According to PBEsol, CdAl2Se2Te2 (space group C2) (+3% biaxial strain in the (001) plane) has a hole mass (harmonic mean over directions) of 0.320 m_e, an energy relative to the unstrained cell of 10.49 meV/atom and a mean in-plane stress, positive in tension of 1.949 GPa. At the PBEsol level, Mg3P2 (space group P-3m1) (+0.5% biaxial strain in the (0001) plane) shows a calculated smallest direct gap of 1.680 eV. Experimentally, unstrained Mg3P2 (Ia-3) has a band gap of 1.6 eV (approximate value).